1. monoclinic Zr2TiS4Se2 [Cm, monoclinic], two-dimensional structure, 2 layers: rVV10 cleavage energy 0.41 J/m2
2. Ti5NbC2 [Pm]: DFT-r2SCAN density 5.010 g cm⁻³, avg. NN distance rNN 2.096 Å, lattice parameter a 3.107 Å, cell length b 4.170 Å, lattice constant c 9.119 Å, lattice parameter β (conventional cell) 92.32 degrees
3. beta-Cu3V2O8, Bi(Cu) defect (site 1 of 2), 1 in 6: BEEF-vdW (remark: not the ground state; doubtful: the moment doesn't fit the electron count, so bands are partly filled on this k-mesh) total spin moment ms of the cell 0.828 μ_B, largest single-site spin moment (m_max) 0.518 μ_B
4. monoclinic KNaLi4Ag2I8 [Cm, monoclinic]: DFT-HSE06 cell volume per atom 37.9 Å^3/atom
5. hexagonal Mg3Zr4 [P6_3/m, hexagonal], neutral v(Zr) defect (next to 3 Mg and 9 Zr), 28-atom cell: DFT-HSE06 density of states within about 0.4 eV of the Fermi energy 0.686 states/eV per atom
6. monoclinic Zn2Ge3O8(100) surface [C2/m, monoclinic], 9.6 Å film: HISS calculated Eg (direct) 5.626 eV
7. tetragonal ZrCuGeAs(100) surface [P4/nmm, tetragonal], 9.2 Å film: optPBE-vdW E_vac − EF 4.64 eV
8. trigonal Ba2Ag6In [P-3m1, trigonal]: DFT-HSE06 (remark: doubtful: it includes the strain energy of another functional's geometry) E_f -0.20 eV/atom
9. tetragonal FeIr2Rh(100) surface [I4/mmm, tetragonal], 5.7 Å film: PBEsol+DMFT largest screened d-shell local moment in the paramagnetic phase 2.595 μ_B, largest unscreened (instantaneous) d-shell local moment 2.818 μ_B
10. orthorhombic ScGa2AlN4 [Ama2, orthorhombic]: DFT-HSE06 cell volume per atom 11.9 Å^3/atom
11. tetragonal HfPt2Ni [P4/mmm, tetragonal], Au(Ni) defect, 25% Au: WC density of states within about 0.4 eV of the Fermi energy 0.509 states/eV per atom
12. cubic LiTiIrSn [F-43m, cubic]: DFT-r2SCAN E_onset (α = 10 μm⁻¹) 1.719 eV, reflectance at 589 nm 54.94 %, refractive index n (λ = 589 nm) 6.025, k (589 nm) 2.034, refractive index n (λ = 193 nm) 1.668, k (193 nm) 2.103
13. monoclinic ZrGeO4 [C2/c, monoclinic], Na(Zr) defect, 1 in 4: MS2 total spin moment ms of the cell 3 μ_B, largest single-site spin moment (m_max) 0.554 μ_B
14. SrAuP [P213], (001) surface, 13.1 Å film: r2SCAN+SOC calculated Eg 0.30 eV
15. triclinic ordered Si0.5Ge0.25Sn0.25 [P1, triclinic], As(Sn) defect (next to 4 Si), 1 in 8: DFT-HSE06 calculated maximum gap around the Fermi energy 0.413 eV, calculated energy of the lowest unoccupied state relative to the highest occupied state 0.000 eV
16. BaScV2O8 [P-3m1], neutral Sc-on-V antisite, 36-atom cell: DFT-r2SCAN (remark: doubtful) density of states within about 0.4 eV of the Fermi energy 0.467 states/eV per atom, spin polarisation near the Fermi level -60.33 %, total spin moment ms of the cell 5 μ_B, largest single-site spin moment (m_max) 1.227 μ_B
17. orthorhombic IrGa2O6(100) surface [Pnnm, orthorhombic], 9.0 Å film: DFT-PBEsol specific surface energy 0.75 J/m2
18. monoclinic AsSeCl [P2_1/m, monoclinic]: PBEsol+D3(BJ) cell volume per atom 22.4 Å^3/atom
19. monoclinic PtZn4Co4 [Cm, monoclinic]: DFT-r2SCAN density of states within about 0.4 eV of the Fermi energy 0.632 states/eV per atom, spin polarisation near the Fermi level -52.33 %, largest single-site spin moment (m_max) 1.738 μ_B
20. monoclinic ordered Sn0.2Ge0.8Te(010) surface [Cm, monoclinic], 4.2 Å film: rev-vdW-DF2 conduction band minimum below the vacuum level 3.99 eV
21. orthorhombic TiCo2NiSi2 [Pmn2_1, orthorhombic]: DFT-r2SCAN lattice parameter a 3.612 Å, cell length b 5.813 Å, lattice constant c 6.780 Å, density 6.547 g cm⁻³, avg. NN distance rNN 2.314 Å, min. internuclear distance 2.200 Å
22. CsK2At3 [P-3m1], (10-10) surface, 9.0 Å film: MS-PBEl (remark: doubtful: it includes the strain energy of another functional's geometry) specific surface energy 0.20 J/m2
23. tetragonal BaCuGe3 [I4mm, tetragonal]: DFT-r2SCAN density of states within about 0.2 eV of the Fermi energy 0.197 states/eV per atom
24. tetragonal SnHg3S4 [I-42m, tetragonal]: DFT-HSE06 calculated maximum gap around the Fermi energy 1.202 eV, calculated energy of the lowest unoccupied state relative to the highest occupied state 1.202 eV
25. Ra2VNbO6 [I4/mmm], Gd substituting for Ra, 1 in 6: DFT-HSE06 (remark: not the ground state) total spin moment ms of the cell 13.56 μ_B, largest single-site spin moment (m_max) 7.007 μ_B
26. orthorhombic Mn6B2Si [Immm, orthorhombic], neutral v(B) defect (10-fold site), 36-atom cell: DFT-PBEsol (remark: doubtful) density of states within about 0.4 eV of the Fermi energy 1.021 states/eV per atom, spin polarisation near the Fermi level 0.75 %, total spin moment ms of the cell 5.334 μ_B, largest single-site spin moment (m_max) 1.624 μ_B
27. Ca2PtAl3 [P63/mmc], neutral Al-on-Pt antisite, 36-atom cell: DFT-r2SCAN average displacement of first-nearest-neighbor atoms away from the defect site 0.085 Å, displacement d_max of the most displaced host atom 0.085 Å
28. Sc3In2Se6, film, in (010) orientation,, about 12 Å thick (on the ordered crystal's own axes), with Bi for the outermost In: DFT-PBEsol E_vac − EF 4.24 eV
29. orthorhombic Hf5ZrAlAs2 [Amm2, orthorhombic]: PET-OMat-S (machine-learned potential) E_f -0.59 eV/atom
30. tetragonal MnCo4Al5 [P4/mmm, tetragonal]: DFT-r2SCAN (remark: doubtful; without LO-TO splitting) highest Γ-point phonon frequency 394 cm-1
31. TaMo4CN4 [P3m1], neutral Ta-on-Mo antisite (site 1 of 4), 40-atom cell: DFT-HSE06 density of states within about 0.4 eV of the Fermi energy 0.319 states/eV per atom
32. Ta2NbW3 [Cmmm], (010) surface, 13.6 Å film: DFT-r2SCAN avg. NN distance rNN 2.755 Å, extent of the slab's atomic coordinates along the surface normal 11.37 Å, min. internuclear distance 2.731 Å